Relaxed structures from a DFT study of HF adsorbed on Ir(100)

They can include metastable forms and reference structures, such as a clean host or a free molecule. Learned potentials proposed many of the starting structures, and made any amorphous part.

A slab (FHIr80), relaxed in rev-vdW-DF2 with the first 48 atoms held:
82
Lattice="10.9144 0 0 0 10.9144 0 0 0 25" pbc="T T F"
Ir 0 0 6
Ir 2.729 0 6
Ir 5.457 0 6
Ir 8.186 0 6
Ir 0 2.729 6
Ir 2.729 2.729 6
Ir 5.457 2.729 6
Ir 8.186 2.729 6
Ir 0 5.457 6
Ir 2.729 5.457 6
Ir 5.457 5.457 6
Ir 8.186 5.457 6
Ir 0 8.186 6
Ir 2.729 8.186 6
Ir 5.457 8.186 6
Ir 8.186 8.186 6
Ir 1.364 1.364 7.929
Ir 4.093 1.364 7.929
Ir 6.822 1.364 7.929
Ir 9.55 1.364 7.929
Ir 1.364 4.093 7.929
Ir 4.093 4.093 7.929
Ir 6.822 4.093 7.929
Ir 9.55 4.093 7.929
Ir 1.364 6.822 7.929
Ir 4.093 6.822 7.929
Ir 6.822 6.822 7.929
Ir 9.55 6.822 7.929
Ir 1.364 9.55 7.929
Ir 4.093 9.55 7.929
Ir 6.822 9.55 7.929
Ir 9.55 9.55 7.929
Ir 0 0 9.859
Ir 2.729 0 9.859
Ir 5.457 0 9.859
Ir 8.186 0 9.859
Ir 0 2.729 9.859
Ir 2.729 2.729 9.859
Ir 5.457 2.729 9.859
Ir 8.186 2.729 9.859
Ir 0 5.457 9.859
Ir 2.729 5.457 9.859
Ir 5.457 5.457 9.859
Ir 8.186 5.457 9.859
Ir 0 8.186 9.859
Ir 2.729 8.186 9.859
Ir 5.457 8.186 9.859
Ir 8.186 8.186 9.859
Ir 1.364 1.364 11.82
Ir 4.093 1.364 11.82
Ir 6.822 1.364 11.82
Ir 9.55 1.365 11.82
Ir 1.364 4.093 11.82
Ir 4.093 4.093 11.82
Ir 6.822 4.093 11.821
Ir 9.55 4.093 11.82
Ir 1.365 6.821 11.82
Ir 4.093 6.822 11.821
Ir 6.821 6.821 11.82
Ir 9.55 6.821 11.82
Ir 4.093 9.55 11.82
Ir 1.365 9.55 11.82
Ir 6.821 9.55 11.82
Ir 9.55 9.551 11.818
Ir 0.001 0.001 13.641
Ir 2.729 0 13.64
Ir 5.457 0 13.64
Ir 8.184 0 13.641
Ir 0 2.729 13.64
Ir 2.728 2.728 13.64
Ir 5.457 2.728 13.64
Ir 8.186 2.729 13.641
Ir 0 5.457 13.64
Ir 2.729 5.457 13.64
Ir 5.457 5.457 13.64
Ir 8.186 5.458 13.64
Ir 2.728 8.186 13.641
Ir 5.458 8.186 13.641
Ir 8.189 8.188 13.64
Ir 10.912 8.187 13.64
H 9.548 9.415 15.818
F 9.577 9.675 16.727

A slab (FHIr80), relaxed in rev-vdW-DF2 with the first 48 atoms held:
82
Lattice="10.9144 0 0 0 10.9144 0 0 0 25" pbc="T T F"
Ir 0 0 6
Ir 2.729 0 6
Ir 5.457 0 6
Ir 8.186 0 6
Ir 0 2.729 6
Ir 2.729 2.729 6
Ir 5.457 2.729 6
Ir 8.186 2.729 6
Ir 0 5.457 6
Ir 2.729 5.457 6
Ir 5.457 5.457 6
Ir 8.186 5.457 6
Ir 0 8.186 6
Ir 2.729 8.186 6
Ir 5.457 8.186 6
Ir 8.186 8.186 6
Ir 1.364 1.364 7.929
Ir 4.093 1.364 7.929
Ir 6.822 1.364 7.929
Ir 9.55 1.364 7.929
Ir 1.364 4.093 7.929
Ir 4.093 4.093 7.929
Ir 6.822 4.093 7.929
Ir 9.55 4.093 7.929
Ir 1.364 6.822 7.929
Ir 4.093 6.822 7.929
Ir 6.822 6.822 7.929
Ir 9.55 6.822 7.929
Ir 1.364 9.55 7.929
Ir 4.093 9.55 7.929
Ir 6.822 9.55 7.929
Ir 9.55 9.55 7.929
Ir 0 0 9.859
Ir 2.729 0 9.859
Ir 5.457 0 9.859
Ir 8.186 0 9.859
Ir 0 2.729 9.859
Ir 2.729 2.729 9.859
Ir 5.457 2.729 9.859
Ir 8.186 2.729 9.859
Ir 0 5.457 9.859
Ir 2.729 5.457 9.859
Ir 5.457 5.457 9.859
Ir 8.186 5.457 9.859
Ir 0 8.186 9.859
Ir 2.729 8.186 9.859
Ir 5.457 8.186 9.859
Ir 8.186 8.186 9.859
Ir 1.365 1.364 11.82
Ir 4.093 1.365 11.82
Ir 6.822 1.365 11.82
Ir 9.55 1.364 11.82
Ir 1.364 4.093 11.82
Ir 4.093 4.093 11.82
Ir 6.821 4.093 11.821
Ir 9.55 4.093 11.82
Ir 1.364 6.822 11.82
Ir 4.093 6.821 11.82
Ir 6.822 6.821 11.82
Ir 9.55 6.822 11.821
Ir 9.55 9.55 11.82
Ir 1.364 9.55 11.82
Ir 4.092 9.551 11.818
Ir 6.822 9.55 11.82
Ir -0.001 0 13.64
Ir 2.728 0.001 13.641
Ir 8.186 0 13.64
Ir 0 2.728 13.64
Ir 2.729 2.729 13.64
Ir 5.457 2.728 13.641
Ir 8.186 2.729 13.64
Ir 0 5.457 13.64
Ir 2.729 5.457 13.64
Ir 5.457 5.458 13.641
Ir 8.186 5.457 13.64
Ir 0 8.186 13.641
Ir 2.73 8.185 13.641
Ir 5.455 8.189 13.64
Ir 8.185 8.186 13.641
Ir 5.457 10.913 13.64
H 4.206 9.473 15.812
F 4.027 9.625 16.729

A slab (FHIr80), relaxed in rev-vdW-DF2 with the first 48 atoms held:
82
Lattice="10.9144 0 0 0 10.9144 0 0 0 25" pbc="T T F"
Ir 0 0 6
Ir 2.729 0 6
Ir 5.457 0 6
Ir 8.186 0 6
Ir 0 2.729 6
Ir 2.729 2.729 6
Ir 5.457 2.729 6
Ir 8.186 2.729 6
Ir 0 5.457 6
Ir 2.729 5.457 6
Ir 5.457 5.457 6
Ir 8.186 5.457 6
Ir 0 8.186 6
Ir 2.729 8.186 6
Ir 5.457 8.186 6
Ir 8.186 8.186 6
Ir 1.364 1.364 7.929
Ir 4.093 1.364 7.929
Ir 6.822 1.364 7.929
Ir 9.55 1.364 7.929
Ir 1.364 4.093 7.929
Ir 4.093 4.093 7.929
Ir 6.822 4.093 7.929
Ir 9.55 4.093 7.929
Ir 1.364 6.822 7.929
Ir 4.093 6.822 7.929
Ir 6.822 6.822 7.929
Ir 9.55 6.822 7.929
Ir 1.364 9.55 7.929
Ir 4.093 9.55 7.929
Ir 6.822 9.55 7.929
Ir 9.55 9.55 7.929
Ir 0 0 9.859
Ir 2.729 0 9.859
Ir 5.457 0 9.859
Ir 8.186 0 9.859
Ir 0 2.729 9.859
Ir 2.729 2.729 9.859
Ir 5.457 2.729 9.859
Ir 8.186 2.729 9.859
Ir 0 5.457 9.859
Ir 2.729 5.457 9.859
Ir 5.457 5.457 9.859
Ir 8.186 5.457 9.859
Ir 0 8.186 9.859
Ir 2.729 8.186 9.859
Ir 5.457 8.186 9.859
Ir 8.186 8.186 9.859
Ir 1.364 1.364 11.82
Ir 4.094 1.363 11.82
Ir 6.821 1.365 11.821
Ir 9.55 1.364 11.82
Ir 1.364 4.094 11.818
Ir 4.093 4.093 11.82
Ir 6.822 4.093 11.82
Ir 9.55 4.093 11.82
Ir 1.364 6.822 11.82
Ir 4.093 6.822 11.82
Ir 6.821 6.822 11.82
Ir 9.55 6.821 11.82
Ir 1.365 9.55 11.82
Ir 4.093 9.55 11.821
Ir 6.821 9.55 11.82
Ir 9.55 9.55 11.82
Ir 0 0 13.64
Ir 2.729 0.001 13.641
Ir 5.457 0 13.64
Ir 8.186 0 13.64
Ir 0.002 2.729 13.64
Ir 2.726 2.731 13.64
Ir 5.456 2.729 13.641
Ir 8.186 2.729 13.641
Ir 2.729 5.456 13.641
Ir 5.458 5.457 13.64
Ir 8.185 5.457 13.64
Ir 10.913 5.458 13.641
Ir 0 8.187 13.64
Ir 2.729 8.186 13.641
Ir 5.457 8.186 13.64
Ir 8.186 8.186 13.64
H 1.448 3.957 15.814
F 1.342 4.127 16.738

A slab (FHIr80), relaxed in rev-vdW-DF2 with the first 48 atoms held:
82
Lattice="10.9144 0 0 0 10.9144 0 0 0 25" pbc="T T F"
Ir 0 0 6
Ir 2.729 0 6
Ir 5.457 0 6
Ir 8.186 0 6
Ir 0 2.729 6
Ir 2.729 2.729 6
Ir 5.457 2.729 6
Ir 8.186 2.729 6
Ir 0 5.457 6
Ir 2.729 5.457 6
Ir 5.457 5.457 6
Ir 8.186 5.457 6
Ir 0 8.186 6
Ir 2.729 8.186 6
Ir 5.457 8.186 6
Ir 8.186 8.186 6
Ir 1.364 1.364 7.929
Ir 4.093 1.364 7.929
Ir 6.822 1.364 7.929
Ir 9.55 1.364 7.929
Ir 1.364 4.093 7.929
Ir 4.093 4.093 7.929
Ir 6.822 4.093 7.929
Ir 9.55 4.093 7.929
Ir 1.364 6.822 7.929
Ir 4.093 6.822 7.929
Ir 6.822 6.822 7.929
Ir 9.55 6.822 7.929
Ir 1.364 9.55 7.929
Ir 4.093 9.55 7.929
Ir 6.822 9.55 7.929
Ir 9.55 9.55 7.929
Ir 0 0 9.859
Ir 2.729 0 9.859
Ir 5.457 0 9.859
Ir 8.186 0 9.859
Ir 0 2.729 9.859
Ir 2.729 2.729 9.859
Ir 5.457 2.729 9.859
Ir 8.186 2.729 9.859
Ir 0 5.457 9.859
Ir 2.729 5.457 9.859
Ir 5.457 5.457 9.859
Ir 8.186 5.457 9.859
Ir 0 8.186 9.859
Ir 2.729 8.186 9.859
Ir 5.457 8.186 9.859
Ir 8.186 8.186 9.859
Ir 1.364 1.364 11.821
Ir 4.093 1.364 11.82
Ir 6.822 1.364 11.82
Ir 9.55 1.364 11.82
Ir 1.365 4.093 11.82
Ir 4.093 4.093 11.82
Ir 6.822 4.093 11.82
Ir 9.55 4.093 11.82
Ir 1.365 6.822 11.82
Ir 4.093 6.822 11.82
Ir 6.821 6.822 11.82
Ir 9.55 6.821 11.818
Ir 4.093 9.55 11.821
Ir 1.365 9.551 11.82
Ir 6.821 9.55 11.82
Ir 9.55 9.55 11.82
Ir 0 -0.001 13.641
Ir 2.729 0 13.64
Ir 5.457 0 13.64
Ir 8.186 0 13.64
Ir 0 2.729 13.641
Ir 2.728 2.729 13.64
Ir 5.457 2.729 13.64
Ir 8.186 2.728 13.64
Ir 0 5.459 13.64
Ir 2.729 5.457 13.64
Ir 5.457 5.457 13.64
Ir 8.185 5.456 13.641
Ir 2.728 8.186 13.641
Ir 5.457 8.186 13.641
Ir 8.187 8.186 13.641
Ir 10.912 8.183 13.64
H 9.678 6.894 15.814
F 9.506 6.758 16.735

A slab (FHIr80), relaxed in rev-vdW-DF2 with the first 48 atoms held:
82
Lattice="10.9144 0 0 0 10.9144 0 0 0 25" pbc="T T F"
Ir 0 0 6
Ir 2.729 0 6
Ir 5.457 0 6
Ir 8.186 0 6
Ir 0 2.729 6
Ir 2.729 2.729 6
Ir 5.457 2.729 6
Ir 8.186 2.729 6
Ir 0 5.457 6
Ir 2.729 5.457 6
Ir 5.457 5.457 6
Ir 8.186 5.457 6
Ir 0 8.186 6
Ir 2.729 8.186 6
Ir 5.457 8.186 6
Ir 8.186 8.186 6
Ir 1.364 1.364 7.929
Ir 4.093 1.364 7.929
Ir 6.822 1.364 7.929
Ir 9.55 1.364 7.929
Ir 1.364 4.093 7.929
Ir 4.093 4.093 7.929
Ir 6.822 4.093 7.929
Ir 9.55 4.093 7.929
Ir 1.364 6.822 7.929
Ir 4.093 6.822 7.929
Ir 6.822 6.822 7.929
Ir 9.55 6.822 7.929
Ir 1.364 9.55 7.929
Ir 4.093 9.55 7.929
Ir 6.822 9.55 7.929
Ir 9.55 9.55 7.929
Ir 0 0 9.859
Ir 2.729 0 9.859
Ir 5.457 0 9.859
Ir 8.186 0 9.859
Ir 0 2.729 9.859
Ir 2.729 2.729 9.859
Ir 5.457 2.729 9.859
Ir 8.186 2.729 9.859
Ir 0 5.457 9.859
Ir 2.729 5.457 9.859
Ir 5.457 5.457 9.859
Ir 8.186 5.457 9.859
Ir 0 8.186 9.859
Ir 2.729 8.186 9.859
Ir 5.457 8.186 9.859
Ir 8.186 8.186 9.859
Ir 1.364 1.364 11.821
Ir 4.093 1.364 11.82
Ir 6.822 1.364 11.82
Ir 9.55 1.364 11.82
Ir 1.365 4.092 11.82
Ir 4.093 4.093 11.821
Ir 6.822 4.093 11.82
Ir 9.55 4.093 11.82
Ir 1.365 6.822 11.82
Ir 4.093 6.822 11.82
Ir 6.821 6.822 11.82
Ir 9.549 6.822 11.818
Ir 4.093 9.55 11.82
Ir 6.822 9.55 11.82
Ir 1.365 9.551 11.82
Ir 9.55 9.55 11.82
Ir 0 -0.001 13.641
Ir 2.729 0 13.64
Ir 5.457 0 13.64
Ir 8.186 0.001 13.64
Ir 0 2.729 13.641
Ir 2.729 2.729 13.64
Ir 5.457 2.729 13.64
Ir 8.186 2.728 13.64
Ir 2.728 5.457 13.64
Ir 5.457 5.457 13.641
Ir 8.186 5.456 13.641
Ir 10.913 5.46 13.64
Ir 2.728 8.186 13.64
Ir 5.457 8.186 13.641
Ir 8.185 8.187 13.641
Ir 10.913 8.183 13.64
H 9.689 6.81 15.811
F 9.461 6.833 16.729
